Calculated properties

crystal & system & theory & remark & avg. NN bond length at the Hf atom [Å] & shortest nearest-neighbour bond length at the hafnium atom [Å] & length of the longest bond between hafnium and its nearest neighbours [Å] & magnitude of the Hf off-centring from the lattice site [Å] & mean bond distance between the atom to be replaced and its first neighbours in the perfect host crystal [Å] \\
\hline
Zn2SnO4 (P4122) with Hf on 6.25% of the Sn sites (7.7×10²⁰ cm⁻³) & periodic array of neutral dopants, at the undoped r2SCAN lattice, site symmetry 2 & r²SCAN & not checked against measurements & 2.084 & 2.010 & 2.161 & 0.06 & 2.076 \\